* TaAl2 in Fddd: AM05 (remark: doubtful: it includes the strain energy of another functional's geometry) ΔEf -0.1 eV per atom
* BaIrGa2 in Cmmm: SevenNet-0 (machine-learned potential) ΔEf -0.5 eV per atom
* LaAuZn2Si in Imm2: SCAN (remark: doubtful: it includes the strain energy of another functional's geometry) ΔEf -0.7 eV per atom
* cubic TaTcIrAl in No. 215: hybrid DFT (HSE06) (remark: doubtful: it includes the strain energy of another functional's geometry) ΔEf -0.9 eV per atom
* hexagonal Zr₃PtNiAgAl₃ in No. 189: r2SCAN-L (remark: doubtful: it includes the strain energy of another functional's geometry) ΔEf -0.6 eV per atom
* orthorhombic Pb₂GeS₃ in No. 38: DFT (r2SCAN) ΔEf -0.5 eV per atom
* Ta4CoP in P4/mcc: DFT (PBEsol) ΔEf -0.5 eV per atom
* orthorhombic Sc₂TaFe in No. 44: PET-OMat-S (machine-learned potential) ΔEf 0.0 eV per atom
* monoclinic ordered Mg₂Si₀.₇₅Ge₀.₂₅O₄ in No. 6: DFT (r2SCAN) ΔEf -3.0 eV per atom
* In3Al3N4As2 in P3m1: PET-OMat-S (machine-learned potential) ΔEf -0.2 eV per atom
* rhombohedral Ga₇P₃As₄ in No. 160: r2SCAN+SOC (remark: doubtful: it includes the strain energy of another functional's geometry) ΔEf -0.5 eV per atom
* rhombohedral ordered Cd₀.₂₅Mg₀.₇₅O in No. 166: SevenNet-l3i5 (machine-learned potential) ΔEf -2.2 eV per atom
* orthorhombic TaNi₃: DFT (r2SCAN) ΔEf -0.3 eV per atom
* tetragonal VAu in No. 123: DFT (PBEsol) ΔEf 0.0 eV per atom
* tetragonal CuHg₂GaTe₄ in No. 121: PBEsol+D3(BJ) (remark: doubtful: it includes the strain energy of another functional's geometry) ΔEf -0.1 eV per atom
* monoclinic CuBi₂S₃F in No. 11: DFT (PBEsol) ΔEf -0.7 eV per atom
* monoclinic SrPbNb₄O₁₂ in No. 10: DFT (PBEsol) ΔEf -2.7 eV per atom
* Ag2SiSe3 in Cc: DFT (LDA) (remark: doubtful: it includes the strain energy of another functional's geometry) ΔEf -0.2 eV per atom
* ZrNbCu2Sn4 in Cm: DFT (r2SCAN) ΔEf -0.2 eV per atom
* orthorhombic Rh₃Al in No. 59: DFT (PBEsol) ΔEf -0.5 eV per atom
* tetragonal Ni₄CuAl₃ in No. 123: DFT (r2SCAN) ΔEf -0.5 eV per atom
* trigonal SbSe₂ in No. 164: HSE06+D3(BJ) (remark: doubtful: it includes the strain energy of another functional's geometry) ΔEf -0.1 eV per atom
* monoclinic K₂Ag₃Br₅ in No. 12: TPSS (remark: doubtful: it includes the strain energy of another functional's geometry) ΔEf -0.9 eV per atom
* hexagonal V₃Co₂Ga₃ in No. 189: DFT (r2SCAN) ΔEf -0.2 eV per atom